Calculated properties

According to rev-vdW-DF2, a single C atom bound to the Al/Co-terminated CoAl(110) slab already bearing 4.4 N adatoms per nm² (0.91 nm² cell) (remark: this method missed its lab check on clean surfaces; the program warned about an electronic state) has an energy of formation from CH4(g) and H2(g) of 2.13 eV and an adsorption energy relative to that on the clean surface (positive = destabilized) of 0.66 eV.
At the r2SCAN+rVV10 level, zinc blende GaN with Mg on 18.8% of the cation sites and compensating vacancies on 6.25% of the N sites (stress-free, one quasi-random Ga39Mg9N45 cell) (remark: not checked against measurements) shows a total energy difference with respect to the wurtzite phase of 39.9 meV per formula unit.
According to r2SCAN molecular dynamics, the recoil ejection of Hf from the surface of hydroxylated monoclinic HfO2(-111), with 2.3 terminal OH and 2.3 bridging OH per nm², then modified (OH replaced by F: 4.6 per nm²) (kick along the outward normal to the Hf atom, which has 5 Hf-O and 2 Hf-F bonds to the surface and lies 1.19 Å below the highest atom, 1.31 nm² cell at 0 K, one trajectory after a recoil of 22.85 eV, the departing fragment being the kicked atoms with any ligands that hung on them, less any that have broken away) has a total on-site magnetic moment of the departing fragment's atoms at 134.2 fs of 0.00 μB, a total on-site magnetic moment of the departing fragment's atoms at 172.46 fs of 0.00 μB, a total on-site magnetic moment of the departing fragment's atoms at 203.73 fs of 0.00 μB and a total on-site magnetic moment of the departing fragment's atoms at 240.24 fs of 0.00 μB.
According to DFT-r2SCAN, the vacancy–silicon complex (VO–SiY) in C-type Y2O3 (charge -3, on the Y site with 6 O at 2.25 to 2.33 Å) has a q_Bader(Y) averaged over 2 atoms 3.5 Å from the defect center of 2.13 e, a q_Bader(O) averaged over 3 atoms 3.7 Å from the defect center of -1.49 e, a QTAIM charge of a single O atom 3.8 Å away from the defect centre of -1.44 e, a q_Bader(O) averaged over 2 atoms 3.9 Å from the defect center of -1.46 e, a QTAIM charge of a single Y atom 4.1 Å away from the defect centre of 2.19 e and a QTAIM charge of a single Y atom 4.5 Å away from the defect centre of 2.19 e.
According to rev-vdW-DF2, the reaction cyclo[CCHCHCHCH]* → cyclo[CCCHCHCH]* + H* on Al-terminated Ni2Al3(10-11) (remark: not checked against measurements) has a reaction energy with each species adsorbed separately of -0.36 eV.
According to ωB97M-V/SMD//B3LYP-D4, the intermediate in the aqueous cleavage of the Si-O bond of Si(CH3)(OH)2-OSiH3 (a cluster model of a low-k organosilicate) by water (no further explicit waters, etchant at 1 mol/L, associative path; at this point: adduct) has a Wiberg index of the scissile Si–O bond to the leaving group of 0.56, a net atomic charge of the silicon centre from intrinsic atomic orbitals of 1.80 e and an IAO-derived partial atomic charge on the O being displaced of -1.04 e.
At the r2SCAN on PBEsol geometries level, randomly distributed Mg_Mo substitutional defects in Mo in Im-3m (6.0 per 100 lattice sites) shows an approximate percentage of the projected density of states at EF on Mo atoms of 100 % and an approximate percentage of the projected density of states at EF on Mg atoms of 0.0 %.
According to r2SCAN on HSE06 geometries, Au on Ga's site in zinc-blende GaAs in F-43m (charge +1, spin 3/2, about C3v symmetry, nucleus: As with 4 Ga at 2.45 to 2.46 Å, 6.21 Å from the atom with the most spin, mean of 3 alike) (remark: the ground state is unsure; rough, as it's sensitive to the k-mesh) has an arsenic-75 quadrupolar coupling constant CQ of 16.4 MHz.
According to r2SCAN+rVV10//rev-vdW-DF2, CH3OH* → CH3O* + H* on Ru(0001) already carrying 5.9 × 10¹⁴ Cl adatoms/cm² (1.02 nm² cell) (remark: not checked against measurements) has a reaction energy with each species adsorbed separately of 0.03 eV.
At the ωB97X-D3(BJ) level, the product complex (PC) of the gas-phase protolysis reaction Ti(CH3CH(CH3)O)4 + HI → Ti(CH3CH(CH3)O)3I + CH3CH(CH3)OH (singlet) shows a r_Ti–O (bond cleaved in the reaction) of 2.22 Å, a Mayer bond order of the reaction's scissile Ti–O bond of 0.35, a r_H–I (bond cleaved in the reaction) of 2.66 Å, a Mayer bond order of the reaction's scissile H–I bond of 0.06, a Ti–I distance (bond formed in the reaction) of 2.70 Å and a Mayer bond order (MBO) of the Ti–I bond created during the reaction of 0.81.
According to PBEsol on HSE06 geometries, the sulfur–boron complex (SO–BSi) in quartz (SiO2) in P3_221 (charge +2, spin 1/2, about C1 symmetry, nucleus: S with 1 O at 1.58 Å and 1 Si at 2.36 Å, part of the defect and with the most spin) (remark: the isotropic part lacks core polarization) has an isotropic hyperfine parameter a for ³³S of 20.7 MHz and a uniaxial hyperfine constant (A∥ − a)/2 of sulfur-33 of 73.2 MHz.
According to DFT-HSE06, a vacancy of Mg in MgO in Fm-3m (net spin 4 μB at charge +2 and 3 μB at charge +1) (remark: the spin is unsure; such values missed their lab check) has a ħω_eff, charge state q = +2, along the +2/+1 configuration coordinate of 50 meV, a Franck–Condon relaxation energy in charge state +1 after a vertical transition from charge state +2 of 0.92 eV, a Huang–Rhys factor in charge state +1, starting from the geometry of charge state +2 of 13 and a ħω_eff, charge state q = +1, along the +2/+1 configuration coordinate of 59 meV.
According to DFT-r2SCAN, an O atom (bonded to 4 In; 3.26 Å from the defect) at an O vacancy with one H 4.4 Å away (charge -1; as H on metal; the missing O was bonded to 2 In and 2 Zn; the metals nearest to the vacant site are In at 1.8 Å, In at 2.0 Å, Zn at 2.2 Å, Zn at 3.2 Å and In at 3.5 Å) in amorphous In-Zn-O with In:Zn = 2:1 (remark: not checked against measurements; a learned potential made the glass; the structure isn't a minimum in HSE06; it may ionize in a larger cell; metals trap two of the electrons, and in HSE06 such forms are almost never as stable as charge +1; without the cell's charged background, about 0.2 eV higher per unit of positive charge; with the core hole its sign may differ) has an initial-state O 1s core-level shift (CLS) from the mean O binding energy in the defect-free film of 0.03 eV and a change in the atom's initial-state O 1s binding energy on introducing the defect of -0.05 eV.
At the transition-state theory with Eckart tunneling on r2SCAN-D4//ωB97X-D3(BJ) level, the addition channel of the gas-phase MoO2Cl2 + HCOOH reaction leading to MoO(HCOO)(OH)Cl2 (remark: not checked against measurements; may be far slower at low pressure) shows a log10 rate constant (cm3 molecule-1 s-1, 100 °C, high-P limit) of -15.2, a log10 rate constant (cm3 molecule-1 s-1, 200 °C, high-P limit) of -15.2, a log10 rate constant (cm3 molecule-1 s-1, 300 °C, high-P limit) of -15.1 and a log10 rate constant (cm3 molecule-1 s-1, 400 °C, high-P limit) of -15.0.
According to ωB97X-D3(BJ), the gas-phase oxygen transfer Ru(CH3)Cp(CO) + N2O → RuO(CH3)Cp(CO) + N2 has a ΔS_rxn at 298 K and 1 bar of 3.8 J/(mol K) and a zero-point vibrational energy contribution to the heat of reaction of -4.4 kJ mol⁻¹.
At the DD-PBE0 on HSE06 geometries level, substitutional manganese on the boron site (MnB) in BN in F-43m (charge +1, spin 1/2, about D2d symmetry, nucleus: B with 4 N at 1.56 to 1.57 Å, 3.62 Å from the atom with the most spin, mean of 2 alike) shows a ¹¹B Fermi contact term A_iso of 0.35 MHz, a ¹¹B anisotropic hyperfine constant b (A∥ = a + 2b) of 0.63 MHz, a ¹¹B quadrupolar coupling constant CQ of -0.12 MHz and a net spin within the atom's Voronoi cell of 0.000 electrons.
At the PBEsol on rescaled r2SCAN geometries (VASP) level, Pt on Au's site at the coherent twin boundary on (111) in Au in Fm-3m (remark: not checked against measurements) shows a segregation energy at the site closest to the fault plane (negative = bound) of 0.038 eV and an E_seg at the most stable site near the fault, negative for binding of 0.024 eV.
At the r2SCAN with semicore states level, a Zn atom (bonded to 4 O at 1.89 to 2.05 Å) (the lower in coupling of 2 such) in amorphous Ga-Zn-O with Ga:Zn = 1:1 (defect-free, quenched sample 3) (remark: such values missed their lab check; a learned potential made the glass) shows a zinc-67 quadrupolar coupling C_Q of -23.2 MHz.
At the HISS level, a near-interface V_N–F defect in the Al2O3/GaN(0001) stack (4.1 Å into the GaN from interface 1, the Ga face, (0001), of GaN against Al2O3) (remark: one site in one model; not checked against measurements) shows an energy required to remove the F atom to a free neutral atom at fixed defect charge +2 of 6.50 eV, an energy required to remove the F atom to a free neutral atom at fixed defect charge +1 of 4.11 eV, an energy required to remove the F atom to a free neutral atom at fixed defect charge 0 of 4.70 eV, a binding energy relative to an isolated F atom (positive if bound) with the Fermi level at the valence band maximum of GaN of 5.58 eV, an energy gain on capture of a neutral F atom from vacuum (Fermi level at the centre of the GaN gap, positive if exothermic) of 5.34 eV and a fluorine binding energy referenced to the isolated atom in the n-type limit (Fermi energy at the CBM of GaN, positive if favorable) of 4.18 eV.
At the PBEsol + dilute-defect thermodynamics level, WSi2 in I4/mmm (0.2 at.% excess Si) (remark: the same calculation in r2SCAN missed its lab check on diffusion in compounds; may not be converged with the cell's size) shows a c-axis effective activation energy for diffusion mediated by Si vacancies at 300 °C, E_f + Em of 4.20 eV, a c-axis effective activation energy for diffusion mediated by W vacancies at 300 °C, E_f + Em of 7.48 eV and an apparent activation energy for diffusion parallel to c by the Si interstitial mechanism at 300 °C, formation and migration energies combined of 7.23 eV.
According to G0W0@ωB97X-D3(BJ)//ωB97X-D3(BJ), gaseous NbF5(NHMe2) (name: (dimethylamine)pentafluoroniobium) (remark: not checked against measurements) has an IE of occupied level 1, numbered from the top with degenerate levels merged of 12.0 eV, an IE of occupied level 2, numbered from the top with degenerate levels merged of 14.0 eV, an IE of occupied level 3, numbered from the top with degenerate levels merged of 14.3 eV, an IE of occupied level 4, numbered from the top with degenerate levels merged of 14.4 eV, an IE of occupied level 5, numbered from the top with degenerate levels merged of 14.6 eV and an IE of occupied level 6, numbered from the top with degenerate levels merged of 15.0 eV.
According to ωB97M-V/C-PCM//B3LYP-D4, the aqueous cleavage of the Ti-O bond of Ti(OH)2F-OTi(OH)3 (a cluster model of TiO2) by OH⁻ (3 further explicit waters, etchant at 1 mol/L, hydrolysis) (remark: this method missed its lab check; includes the metal's uptake of water; the metal may hold too few waters; forms with a further bridge, which can be much lower, were left out) has a ΔG(separated reactants → reactant complex) at 25 °C of -65.0 kJ mol⁻¹ and a free energy change from the separate reactants to the Ti-O bond-breaking transition state at 25 °C of -34.7 kJ mol⁻¹.
At the level of a mean-field microkinetic model on r2SCAN+rVV10//rev-vdW-DF2 (worse than guessing on published processes), thermal ALD of CuAl on Al/Cu-terminated η2-CuAl(001) (axes b < c < a) from Cu(acac)2, then AlH(CH3)2 (doses: 10 Pa for 2 s then 100 Pa for 10 s, with 5 s purges, acac: acetylacetonate) (remark: this model missed its lab check; growth from the precursor alone may be false; the precursor already loosens a ligand as it lands; the model has no sink for the precursor's carbon, so any that stays limits growth; saturation is unsure, as dense layers rebuild the surface; no growth of CuAl, with solid Al2O3 favoured; that may be false, as this functional puts deposition too far uphill; the co-reactant alone keeps depositing its own metal; not yet steady) shows a net areal density of Al atoms added per cycle at 100 °C of 0.095 atoms/nm² and a net areal density of Cu atoms added per cycle at 100 °C of 0.10 atoms/nm².
At the HSE06-D3(BJ)//r2SCAN+rVV10 with a ωB97M-V cluster correction level, the etch step (*N)2SiF2 + PF3(g) → (*N)SiF3 + *N(PF2) (PF3 breaking the Si-N back bond; once the site has reacted with 1 HF; the site also has a dative bond to *NH2) on β-Si3N4(0001) slab capped with 6.0 NH2/nm² and 6.0 NH/nm² (1.50 nm² cell) (remark: not checked against measurements; other bonds change too) shows a product energy relative to the separated reactants of 0.92 eV.
According to PBEsol on HSE06 geometries, B on Si's site next to Y on Hf's site in HfSiO4 in I41/amd (charge -1, spin 1/2, about Cs symmetry, nucleus: O with 1 Si at 1.63 Å and 2 Hf at 2.12 to 2.24 Å, 4.56 Å from the atom with the most spin, mean of 2 alike) (remark: the sign means little, as η is near 1) has a ¹⁷O quadrupole coupling constant of -2.47 MHz.
According to rev-vdW-DF2, H2O* on Ir(111) at an EtCp precoverage of 1.9 nm⁻² (1.61 nm² cell) has a length of the longest O-H bond within the adsorbed species of 0.99 Å.
According to LAK on r2SCAN geometries, an O atom (bonded to 2 In and 2 Zn; 2.86 Å from the defect) at an O vacancy (charge 0; the missing O was bonded to 2 In, 1 Ga and 1 Zn; nearest metals Ga at 1.6 Å, In at 1.9 Å, Zn at 2.3 Å, In at 2.7 Å and Ga at 3.0 Å) in amorphous phase of In-Ga-Zn-O with 1:1:2 cation stoichiometry (remark: such values missed their lab check; a learned potential made the glass; includes a lasting rearrangement of the glass) has a ¹⁷O quadrupole coupling C_Q (eQV_zz/h) of 1.76 MHz.
At the DD-PBE0 on HSE06 geometries level, the boron–aluminum complex (BSi–AlSi) in zincblende SiC (3C polytype, charge -1, spin 1/2, about Cs symmetry) shows a sum of Al atomic spin populations of 0.06 electrons, a sum of B atomic spin populations of 0.01 electrons, a sum of C atomic spin populations of 0.88 electrons and a sum of Si atomic spin populations of 0.05 electrons.
At the DFT-r2SCAN level, a free-standing 1.16 nm thick (101) film of Al3Hf in I4/mmm (D022 structure, 13 atomic layers, both faces Al-terminated and cut 0.90 Å above the next Al layer, 300 K, current along [010]) (remark: not checked against measurements; partly reconstructed from the ideal cut) shows a width-normalized ballistic conductance of 5.76 G₀/nm, a specific ballistic conductance Gb/A of 0.383 ×10¹⁵ S/m², a bulk-normalized ballistic conductance per area of 0.735 and a ratio of electrical conductivity to that of the bulk for a common constant relaxation time of 0.617.
According to ωB97M-V/C-PCM//B3LYP-D4, H2PO4⁻ attack on a Hf(OH)3-OHf(OH)3 cluster representing HfO2 with Hf–O bond rupture in aqueous medium (3 further explicit waters, etchant at 1 mol/L, a path on which the metal first binds the new group) (remark: this method missed its lab check; the change with temperature is unreliable; the metal has fewer neighbors than in many solids, so may react far more easily than its film; the metal may hold too few waters; ωB97M-V's barriers on metals are below measured ones; forms with a further bridge, which can be much lower, were left out) has a common logarithm of the transition-state theory (TST) rate per bond per second in 1 molar etchant at 80 °C of 4.2 and a common logarithm of the transition-state theory (TST) rate per bond per second in 1 molar etchant at 160 °C of 6.0.
According to HSE06 on r2SCAN geometries, Si3Ge (P-4m2) with Ti on 6.25% of the Ge sites (7.5×10²⁰ cm⁻³) (ordered alloy, periodic array of neutral dopants, at the undoped r2SCAN lattice, no spin-orbit coupling) (remark: not checked against measurements) has an electron–dopant scattering potential (rms matrix element × cell volume) for states 0.57 Å⁻¹ apart and 0.21 eV from the band edge of 92 eV Å³.
At the DFT-PBEsol level, randomly distributed Ta_Rh substitutional defects in Rh in Fm-3m (2.9 per 100 lattice sites) shows a minimum Ta–Ta nearest-neighbor distance of 2.91 Å, a d_min(Ta–Rh) of 2.57 Å and a minimum Rh–Rh nearest-neighbor distance of 2.61 Å.